Simulation summary

[DFT (PBE)] BiAlSiO5 in P-1: E_f = -2.34 eV per atom
[AFQMC on the volume (against r2SCAN+rVV10)] KLiTe in P4/nmm: volume correction ΔV/V from AFQMC = 0.0 %